Simulation summary

crystal  symmetry  case  method  calculated bandgap energy [eV]  experiment
Al2ZnO4 spinel  Fd-3m, No. 227  -  HSE06 hybrid DFT  5.99  -
LaFI2  P63/mmc, No. 194  -  HSE06+D3  3.77  -
B19 AuTi  Pmma, No. 51  +1% (001) biaxial strain  DFT-LDA  0.00  -
ordered Ge0.75Si0.25  P-4m2, No. 115  under 8 GPa pressure  HSE06 hybrid DFT  0.92  -
GeAs4STe6  P-3m1, No. 164  -  HSE06 hybrid DFT  0.49  -
HgGeTe  P3m1, No. 156  -  HSE06 hybrid DFT  0.00  -
ordered YIn1.5Al1.5  Pmmm, No. 47  -  DFT-LDA  0.00  -
Sr4AsP11  P1  -  HSE06 hybrid DFT  2.07  -
Be4SeO7  F-43m, No. 216  keeping the Be4TeO7 lattice  GW (G0W0 from HSE06)  2.71  -
ordered Co2NiAl0.5In2.5  I4/mmm, No. 139  -  BEEF-vdW  0.00  -
cinnabar-type CdTe  P3121  -  r2SCAN meta-GGA  0.60  CdTe (phase not stated): band gap 1.5 eV (unstressed)
CdSiF6  R-3, No. 148  -  DD-RSH-CAM  12.23  -
Ag2MgSiS4  I-4, No. 82  -  PBEsol+D3(BJ)  1.63  -
ordered Hf0.5Ti0.5Se2  P2/m, No. 10  +2% (100) biaxial strain  HSEsol  0.55  -
V4C3  C2/m, No. 12  -  HSE12s  0.00  -
HfY2MgO6  R-3, No. 148  keeping the MgLa2HfO6 lattice  GGA-PBEsol  4.09  -